Calculated properties

According to optB88-vdW//r2SCAN+rVV10, dicarbonyl(methylcyclopentadienyl)(nitrosyl)molybdenum adsorbed on a full inhibitor layer of butanethiol (bound by BuSH → C4H9* + S* + ½ H2; 2.7 per nm²), less one molecule per cell, on W(110) (clean surface) (1.48 nm² cell) (remark: not checked against measurements) has a molecular ΔE_ads (negative for binding) of -1.14 eV.
At the HSE06 ΔSCF level, an O atom (bonded to 1 Si at 1.61 Å and 2 Hf at 2.11 to 2.26 Å; 0.4 Å into the amorphous SiO2 from the SiO2/HfO2 interface nearest the channel's lower face) in a stack of HfO2/SiO2 on Si(001) (remark: atoms' shifts narrowly missed their lab check; one small model of the interface) shows an O 1s photoelectron peak shift in binding energy, zeroed at the mean line within the amorphous SiO2 film on the channel's upper side of -0.33 eV.
At the r2SCAN ΔSCF on r2SCAN+rVV10 geometries level, a C atom (in C3H9HfNO; bonded to 3 H and C) of the adsorbed product of the step (O)2Hf(NEtMe)2* + H2O → (O)2Hf(NEtMe)(OH)* + HNEtMe (earlier: Hf(NEtMe)4 binds at O-H and loses NEtMe as HNEtMe, then the grafted group loses NEtMe as HNEtMe to another O-H) on hydroxylated (-111) surface of monoclinic HfO2 with 2.3 terminal and 2.3 bridging OH groups per nm² (coverage 0.76 per nm²) (remark: its lab check passed, but had no case like this; the product may have lower forms) shows a C 1s BE (vs. E_vac of the adsorbate-free surface, one-point calibration to experiment) of 290.16 eV.
At the PBEsol + dilute-defect thermodynamics level, ScSi (#63) (0.2 at.% excess Si) (remark: the same calculation in r2SCAN missed its lab check on diffusion in compounds; a lower path may exist) shows an effective activation energy for diffusion along c via the Si antisite-vacancy pair at 300 °C (formation + migration) of 2.51 eV.
At the rev-vdW-DF2 level, MoHCp2 adsorbed on Mo/Si-terminated tetragonal MoSi2(110) shows a net Bader charge of the adsorbate of -0.42 e, a ΔΦ (after minus before adsorption) at one adsorbate per 1.61 nm² of -0.49 eV and a highest-frequency harmonic mode of the adsorbate of 3154 cm^-1.
According to r2SCAN-D4//ωB97X-D3(BJ), the gas-phase dissociative ionization e⁻ + OEt → MeCHO + H⁺ + 2 e⁻ (parent molecule: ethoxyl radical) (remark: not checked against measurements; a structure keeps a stray imaginary mode) has a thermodynamic threshold energy at 0 K of 14.46 eV.
At the transition-state theory on ωB97M-V//r2SCAN+rVV10 level, the reaction Ru(tmm)(CO)3 → Ru(tmm)(CO)2* + CO (Ru(tmm)(CO)3 = tricarbonyl(trimethylenemethane)ruthenium) at a full inhibitor layer of (3-aminopropyl)triethoxysilane (bound by APTES + H* → SiC7H18NO2* + C2H6O; 1.4 per nm²), less one molecule per cell, on amorphous SiO2 with 4.1×10¹⁴ OH/cm² (1.45 nm² cell, gas at 10 Pa) (remark: not checked against measurements; one patch of a glass that a learned potential made; the slab has a lower form; with estimated vibrations) shows a lg(r_net / s⁻¹) per site, competing pathways excluded, T = 150 °C of -13.5, a lg(r_net / s⁻¹) per site, competing pathways excluded, T = 250 °C of -11.3 and a lg(r_net / s⁻¹) per site, competing pathways excluded, T = 350 °C of -9.7.
According to r2SCAN molecular dynamics, a recoiling C atom in SiC (F-43m) (bonded to 4 Si, 184-atom cell at 0 K, kicked along [1 0.08 0.09], 55° from pointing at a bonded neighbour, on a line that passes 0.5 Å from the C atom 4.3 Å ahead, one trajectory after a recoil of 22.6 eV) has a recoil atom kinetic energy after 270.63 fs of 0.16 eV.
At the LAK ΔSCF on r2SCAN geometries level, an O atom (neighbours Ga at 1.84 Å (which has 4 O), Ga at 1.86 Å (4 O), Ga at 1.91 Å (5 O)) in Ga2O3 in the amorphous phase (defect-free, quenched sample 1) (remark: not checked against measurements; a learned potential made the glass) shows a XPS chemical shift ΔE_b of the O 1s level relative to its mean in the defect-free film of -0.12 eV.
According to optB88-vdW//rev-vdW-DF2, the reaction Ru(C6H6)(tmm)(g) → Ru(s) + 7 C(s) + 3 CH4(g) (tmm: trimethylenemethane) (remark: this method missed its lab check, putting depositions too far uphill) has an electronic energy of reaction of -5.46 eV, a ΔG_rxn (200 °C, each gas at 1 bar) of -6.66 eV, a ΔG_rxn (300 °C, each gas at 1 bar) of -6.89 eV and a ΔG_rxn (400 °C, each gas at 1 bar) of -7.10 eV.
At the B3LYP-D4/C-PCM level, the fourth transition state in the aqueous cleavage of the Si-N bond of Si(NH2)2F-NHSiH3 (a cluster model of silicon nitride) by HF2⁻ (4 further explicit waters, etchant at 1 mol/L, associative path; at this point: H transfer) shows a silicon–nitrogen separation along the bond to the leaving group of 1.915 angstrom and an imaginary frequency (absolute value) of 1016 cm^-1.
At the HSE06-D3(BJ)//r2SCAN+rVV10 level, the reaction O-H* + MoO2Cl2 → O-MoO2Cl* + HCl at a full inhibitor layer of chlorotrimethylsilane (bound by SiMe3Cl + H* → SiC3H9* + HCl; 2.7 per nm²) on amorphous Al2O3 with 7.2 OH per nm² (1.11 nm² cell) (remark: not checked against measurements; one patch of a glass that a learned potential made; the slab has a lower form) shows a ΔE_TS (vs. separated reactants) of 0.00 eV, an activation energy E_a referenced to the adsorbed state of 0.74 eV, a ΔE, separated reactants → adsorbed products of -0.57 eV and a reaction energy including product desorption, relative to the separated reactants of -0.33 eV.
According to r2SCAN ΔSCF on r2SCAN+rVV10 geometries, a C atom (in CH3OS; bonded to 3 H and S) of reacted MeSO3H (split into CH3OS (on Mo), O (on Mo) and OH (on Mo)) on bare Mo(110) slab (coverage 0.89 per nm²) (remark: not checked against measurements; other products may be lower) has a core-level C 1s binding-energy shift (relative to C bonded to 3 H and S in gaseous MeSO3H, after adding the adsorbate-free surface's work function) of -2.50 eV, an initial-state part of the C 1s shift (relative to C bonded to 3 H and S in gaseous MeSO3H, after adding the adsorbate-free surface's work function) of 0.33 eV and a final-state (screening) part of the C 1s shift (relative to C bonded to 3 H and S in gaseous MeSO3H, after adding the adsorbate-free surface's work function) of -2.83 eV.
At the r2SCAN ΔSCF level, C on Si's site next to S on Si's site in diamond cubic Si (Fd-3m) (charge 0, atom: C with 3 Si at 1.86 to 1.87 Å, part of the defect) (remark: such values missed their lab check; one k-point can split like atoms by about 0.3 eV) shows a C 1s binding energy minus that of carbon substituting for silicon in charge state 0 of -1.96 eV, an initial-state contribution to the C 1s core-level shift relative to substitutional C on the Si site in charge state 0 of -1.81 eV and a final-state relaxation contribution to the C 1s BE shift (reference: C on the Si sublattice at charge 0) of -0.15 eV.
At the DD-PBE0 level, F_O in amorphous In-Zn oxide (In:Zn = 1:3) (at an O site originally bonded to Zn at 1.95 Å, Zn at 1.98 Å, Zn at 2.01 Å, In at 2.22 Å) (remark: a learned potential made the glass; not checked against measurements; one site in one model) shows a reaction energy E_r for occupying the vacant O site from ½F2 (charge state going from 0 to +1, electron chemical potential at the CBM, negative if downhill) of -4.14 eV and a reaction energy E_r for occupying the vacant O site from ½F2 (charge state going from +2 to +1, electron chemical potential at the CBM, negative if downhill) of -5.71 eV.
At the HSE06 on r2SCAN geometries level, a Ga atom (neighbours O at 1.90, 1.91 and 2.01 Å; nearest metal Ga at 2.71 Å; 3.34 Å from the defect) with the most spin in its sphere at an O vacancy (charge +1; the missing O was bonded to 2 Ga and 1 Zn; nearest metals Ga at 1.1 Å, Zn at 2.1 Å, Ga at 2.8 Å, Ga at 3.0 Å and Ga at 3.2 Å) in amorphous InGaZnO4 (remark: not checked against measurements; a learned potential made the glass; this method's Ga and In couplings were 30 to 70% too small in two measured radicals; the isotropic part lacks core polarization; this form is never the stable one in HSE06) shows an isotropic hyperfine parameter for ⁶⁹Ga of 4657 MHz, a ⁶⁹Ga principal HFCC (smallest in magnitude) of 4577 MHz, an intermediate-magnitude ⁶⁹Ga A-tensor principal component of 4580 MHz and a principal ⁶⁹Ga hyperfine coupling constant of largest magnitude of 4814 MHz.
According to DFT (PBEsol), the band of the symmetric C-H stretch of CH3 bonded to C (mixed with the symmetric C-H stretch of CH2 bonded to two C; one mode per cell) at the reacting site after the step N-H* + Si(nPr)Cl3 → N-Si(nPr)Cl2* + HCl on β-Si3N4(0001) surface terminated with 6.0 NH2 and 6.0 NH per nm² (1.5 nm² cell) (remark: such values missed their lab check in r2SCAN+rVV10; the product may have lower forms) has a band position (harmonic approximation) of 2944 cm^-1.
At the scalar-relativistic Hartree-Fock level, a system of two uncharged Na atoms in free space (lowest electronic state found, spin-unrestricted) (remark: unlike r2SCAN's) shows a number of unpaired electrons (n_α − n_β) at r = 0.1 Å of 4.
At the ωB97M-V//ωB97X-D3(BJ) level, the gas-phase dissociation RuH2(CO)3⁻ → RuH2(CO)2⁻ + CO (remark: not checked against measurements) shows a dissociation energy at 0 K of 1.61 eV.
According to LAK on r2SCAN geometries, an H atom (of a hydroxyl; nearest O at 0.968 and 2.60 Å; its O has Ga at 1.91 Å (which has 4 O), Zn at 2.00 Å (4 O)) at interstitial H (charge +1; as a hydroxyl; nearest metals Ga at 2.4 Å, Zn at 2.5 Å, Ga at 3.2 Å, In at 3.3 Å and In at 3.6 Å) in a-InGaZnO (In:Ga:Zn = 1:1:2) (remark: such values missed their lab check, which had only other elements; a learned potential made the glass) has a quadrupolar coupling C_Q(²H) of 0.297 MHz and an EFG asymmetry parameter η of 0.06.
At the r2SCAN+rVV10 on r2SCAN geometries level, an extra Cu atom in organosilicate glass (SiCOH) with two methyl groups to three Si (charge +2, Fermi level at mid-gap, mean over cells' lowest sites) (remark: not checked against measurements; the glass is a bond-switching model) shows a solution energy with bulk copper as the reference state of 5.28 eV and an E_sol (ref. free Cu atom) of 1.14 eV.
According to ωB97M-V//ωB97X-D3(BJ), the gas-phase dissociation SnCl4(SMe2)⁻ → SnCl3(SMe2)⁻ (as loosely held pieces) + Cl (remark: not checked against measurements) has a dissociation energy at 0 K of 1.90 eV.
According to harmonic transition-state theory on r2SCAN+rVV10//rev-vdW-DF2, the step CpTiCl3 + AlI2 -> CpTiCl2 + AlClI2 (all species adsorbed) on Al-terminated gamma-TiAl(110) (remark: the same calculation in rev-vdW-DF2 missed its lab check on barriers; the energy of spin polarization is rev-vdW-DF2's; the saddle is only one stage's, and another may be higher; DFT didn't follow the whole path; the slab's lower magnetic state isn't used; further bonds break past the saddle) has a log10 of the site-normalized forward rate constant in s⁻¹ at unit coverages, 200 °C of 9.7, a log10 of the site-normalized forward rate constant in s⁻¹ at unit coverages, 300 °C of 10.2, a log10 of the site-normalized forward rate constant in s⁻¹ at unit coverages, 400 °C of 10.5 and a lg(k_rev/s⁻¹) at 300 °C, site-normalised, unit coverages of 2.4.
At the transition-state theory on rev-vdW-DF2//r2SCAN+rVV10 level, the reaction Ru(tmm)(CO)3 → Ru(CO)3* + tmm* (Ru(tmm)(CO)3 = tricarbonyl(trimethylenemethane)ruthenium) at a full inhibitor layer of 1-hexyne (bound by BuCCH → C6H9* + ½ H2; 6.1 per nm²) on Cu(111) (clean surface) (1.48 nm² cell, gas at 10 Pa) (remark: not checked against measurements; from a constrained structure, not a true saddle; the inhibitors move aside, over an unknown barrier; with estimated vibrations) shows a common logarithm of the forward reaction rate coefficient (per second, from the adsorbed state) at 250 °C of -30.5.